We ran DFT (r2SCAN) on ordered Mg1.5Zn0.5Au (Cmmm, No. 65) and found that its volume per atom is 17.4 Å³ per atom.
We ran r²SCAN+U on Ba(VO)2(HSeO3)2(SeO3)2 (P21/c) and found that its volume per atom is 13.2 Å³ per atom.
We ran DFT (r2SCAN) on ZnZrCa (I4/mmm, No. 139) and found that its volume per atom is 25.0 Å³ per atom.
When TlSc2P (R-3m, No. 166) is calculated with DFT (r2SCAN), the volume per atom is 22.0 Å³ per atom.